First-principles data

Calculations on the initial uptake of trimethylaluminium with no inhibitor on clean Co(0001) surface versus an a-SiO₂ surface with 4.1 OH groups per nm² (precursor at 10 Pa) with transition-state theory on r2SCAN+rVV10 (no better than guessing on published processes) (remark: this method missed its lab check on sticking probabilities; first steps on ideal surfaces, not a film's selectivity; one patch of a glass that a learned potential made; the limits are for a further step that takes 1 s or no time; the slab has a lower form; this approach missed its lab check on selectivity; uptake on Co(0001) may be too high) yield a lower limit of log_10[R_uptake(Co(0001))/R_uptake(SiO₂)] at 350 °C of -2.3 and an upper limit of the common logarithm of the uptake rate on Co(0001) divided by that on SiO₂, 350 °C of 0.0.
With HSE06, we obtain for a vacant Si site near the interface between a pseudomorphic Si₀.₇₅Ge₀.₂₅ layer and its Si(001) substrate (7.5 Å into the Si from interface 1, at a site bonded to 4 Si) (remark: one site in one model; this method missed its lab check) a U_eff = E(q+1) + E(q−1) − 2E(q) at q = +1 of 0.07 eV, a U_eff = E(q+1) + E(q−1) − 2E(q) at q = 0 of 0.58 eV and a U_eff = E(q+1) + E(q−1) − 2E(q) at q = -1 of 0.14 eV.
Calculations on the etch step (*O)2SiF2 + HBr(g) → (*O)SiBrF2 + *OH (HBr breaking the Si-O back bond; once the site has reacted with 1 HF) on single-silanol-terminated (101) surface of α-cristobalite SiO₂ with a hydroxyl density of 4.9 nm⁻² (1.63 nm² cell) with r2SCAN+rVV10 yield a Δμ⊥ per cell (initial surface → adsorbed products, outward positive) of 0.23 e Å.
With ωB97M-V//ωB97X-D3(BJ), we obtain for the reaction SnH₃(SiH₃)(g) + e⁻ → SnH₂(SiH₃)⁻(g) + H(g) (remark: not checked against measurements) a thermochemical threshold at 0 K of 0.99 eV.
With r2SCAN+rVV10, we obtain for interstitial H near the interface of h-BN on monolayer MoS2 (3.6 Å into the h-BN from interface 2, bonded to 1 N at charge +1, bonded to 2 B at charge -1) (remark: one site in one model; one charge is only metastable; includes a wider rearrangement of the stack; not converged with the cell's size; the same calculation in HSE06 missed its lab check) an ε(+1/0) − E_VBM (monolayer MoS₂) of 2.85 eV and an ε(+1/-1) − E_VBM (monolayer MoS₂) of 2.21 eV.
With a collision-limit estimate on PBE0-D3(BJ), we obtain for the gas-phase reaction [CoBr2]2 → 2 CoBr2 (remark: not checked against measurements; a ground state's spin is unsure) an upper limit of log10 k∞ (k∞ in s⁻¹) at 200 °C of 3.4, an upper limit of log10 k∞ (k∞ in s⁻¹) at 300 °C of 5.9 and an upper limit of log10 k∞ (k∞ in s⁻¹) at 400 °C of 7.7.
Calculations on the reaction AlH(Cp)* → AlH* + (Cp)* on Al/Ni-terminated NiAl(110) with rev-vdW-DF2 (remark: this method missed its lab check; the barrier may be too low, as DFT didn't follow the whole path) yield a forward activation barrier from the adsorbed reactant of 1.30 eV.
With HSE06, we obtain for O vacancy with added N near the amorphous Al₂O₃/amorphous InGaZn₄O₇ interface (1.0 Å into the amorphous InGaZn4O7 from interface 1) (remark: one site in one model; this method missed its lab check) an isotropic part of the 14N hyperfine tensor at the atom with the largest spin, charge state +2 of 35.1 MHz.
With r2SCAN, we obtain for Si replacing Mo at the (103)[010] STGB in C11b MoSi₂ (one antisite atom per 0.99 nm²) (remark: not checked against measurements) a Rice-Wang embrittlement energy per antisite atom, negative if embrittling, antisite atom at the most stable site of either fracture surface of -3.40 eV, a change in the work of separation per unit area, antisite atom at its most stable site on either fracture surface of -0.55 J m-2 and an antisite segregation energy to the free surface relative to a substitutional site in bulk MoSi₂, most stable site on either fracture surface (negative if bound) of -4.68 eV.
Calculations on WOF₄ + HCl → WOClF₃ + HF (gas-phase protonolysis) with ωB97X-D3(BJ) yield a length of the newly formed W–Cl bond in the first product of 2.27 angstrom, a Mayer bond index for the W-Cl bond formed in the first product of 1.13, a Hirshfeld charge of W in the first product of 0.92 e, a length of the newly formed H–F bond in the second product of 0.93 angstrom and a Mayer bond order of the new H-F bond in the second product of 0.97.
Calculations on the gas-phase reaction LaEt3 + H2O → LaEt2(OH) + C2H6 with ωB97M(2)//PBE0-D3(BJ) (remark: not checked against measurements) yield an enthalpy change of the reaction at 298 K of -194.0 kJ/mol.
With r2SCAN, we obtain for an O atom (bonded to 1 In, 1 Ga and 2 Zn at 1.89 to 2.17 Å) in amorphous InGaZnO4 (cooled at 270 K/ps) (defect-free, quenched sample 6) (remark: such values missed their lab check; a learned potential made the glass) a ¹⁷O quadrupole coupling constant (C_Q) of 1.80 MHz and an EFG asymmetry parameter η of 0.20.
With HSE06 on r2SCAN geometries, we obtain for an O atom (bonded to 1 In, 1 Ga and 2 Zn; 3.17 Å from the defect) at interstitial H (charge +1; as a hydroxyl; nearest metals Zn at 2.4 Å, In at 2.4 Å, Zn at 2.5 Å, Zn at 2.7 Å and Zn at 2.7 Å) in amorphous In-Ga-Zn-O (In:Ga:Zn = 1:3:2) (remark: such values missed their lab check; a learned potential made the glass) a ¹⁷O quadrupole coupling constant (C_Q) of -3.98 MHz.
Calculations on the 180° domain wall on (11-20) in wurtzite ZnO (the armchair inversion boundary, at -2% biaxial strain across the polar axis) with r2SCAN+rVV10 (remark: not checked against measurements; small changes of the gap are unreliable) yield a theoretical band gap (of a single domain, on the supercell's k-mesh) of 1.19 eV, a theoretical band gap (with the walls, on the supercell's k-mesh) of 1.19 eV, a valence band edge relative to the single-domain value of 0.04 eV and a conduction band offset relative to a single domain of 0.04 eV.
With PBE0-D3(BJ)//ωB97X-D3(BJ), we obtain for the gas-phase dissociative ionization e⁻ + tBuF → tBu + F⁺ + 2 e⁻ (parent molecule: tert-butyl fluoride) a thermochemical threshold at 0 K of 22.18 eV.
With RPBE, we obtain for CsCl-type ScCu (remark: not checked against measurements) an AFS (sum of spin-up and spin-down) of 30.6 Å⁻², an average carrier speed at the Fermi level of 5.17 ×10⁵ m/s and an electronic density of states at the Fermi energy, N(EF) of 0.679 states/(eV atom).
With ωB97M-V//ωB97X-D3(BJ), we obtain for the gas-phase DEA channel CHF=CH + e⁻ → C₂HF⁻ + H (parent molecule: 2-fluorovinyl radical) (remark: not checked against measurements) a thermochemical threshold at 0 K of 2.32 eV.
Calculations on the gas-phase reaction SeH(vinyl) → SeH + vinyl with CCSD(T)//PBE0-D3(BJ) (remark: not checked against measurements) yield a reaction enthalpy for bond cleavage at 298 K of 304.9 kJ/mol.
Calculations on the reaction GeH4(g) → GeH3* + H* (dissociative adsorption) at the two atoms of one dimer (bare Si and bare Si) on clean 2×1-reconstructed Si(001) surface with one Sn atom at the nearest like surface site to which the reaction site is not bonded (2.36 nm² cell) with rev-vdW-DF2//r2SCAN+rVV10 (remark: not checked against measurements) yield an E_ads of the unreacted molecule (negative = bound) of -0.36 eV and an energy of the product relative to the separated reactants of -2.12 eV.
With r2SCAN, we obtain for S substituting for Si at the (011) twin boundary in MnP-type NiSi (one solute atom per 0.66 nm²) (remark: not checked against measurements) a Rice-Wang change in cleavage work per impurity atom (negative when embrittling), impurity at its minimum-energy site on either cleaved surface of -1.78 eV, a Δ(2γ_int), solute at its most stable site on either fracture surface of -0.43 J m-2 and a FS segregation energy of the solute from a substitutional site in bulk NiSi, minimum-energy site on either fracture surface (negative = bound) of -2.01 eV.
Calculations on the gas-phase reaction AuMe3(CO) → AuMe3 + CO with a collision-limit estimate on r2SCAN-D4//PBE0-D3(BJ) (remark: not checked against measurements) yield an upper limit of log10 k∞ (k∞ in s⁻¹) at 200 °C of 5.4, an upper limit of log10 k∞ (k∞ in s⁻¹) at 300 °C of 7.6 and an upper limit of log10 k∞ (k∞ in s⁻¹) at 400 °C of 9.2.
With harmonic transition-state theory on r2SCAN+rVV10//rev-vdW-DF2, we obtain for the cyclo[C(CH₂CH₃)(SiCl)CHCHCHCH](ad) → C2H5C5H4(ad) + SiCl(ad) step on the mixed Ru/Si termination of CsCl-type RuSi(110) (remark: the same calculation in rev-vdW-DF2 missed its lab check on barriers) a log10 k_fwd (s⁻¹) at 200 °C of 6.0, a log10 k_fwd (s⁻¹) at 300 °C of 7.4, a log10 k_fwd (s⁻¹) at 400 °C of 8.3 and a log10 of the reverse rate constant in s⁻¹ at 300 °C, per site at unit coverages of 7.4.
With rev-vdW-DF2//r2SCAN+rVV10, we obtain for O₃ on a β-Si₃N₄(0001) substrate with NH₂ and NH areal densities of 6.0 and 6.0 nm⁻², respectively (coverage 0.67 per nm², reacted: split into O2 (on Si) and NOH2 (with NH2 from the surface, unbound), 1 O-O bond opened) (remark: not checked against measurements; other products may be lower) a reactive adsorption energy from the gas (negative if exothermic) of -1.44 eV.
Calculations on an O atom (bonded to 1 In and 2 Ga; 3.00 Å from the defect) at interstitial H (charge -1; as H on metal; nearest metals Zn at 1.6 Å, Ga at 2.6 Å, Ga at 2.7 Å, Ga at 3.1 Å and Ga at 3.1 Å) in amorphous In-Ga-Zn-O (In:Ga:Zn = 2:3:1) with r2SCAN (remark: such values missed their lab check; a learned potential made the glass; usually not the lowest form at this charge) yield a ¹⁷O quadrupole coupling constant (C_Q) of 4.48 MHz and an EFG asymmetry parameter η of 0.42.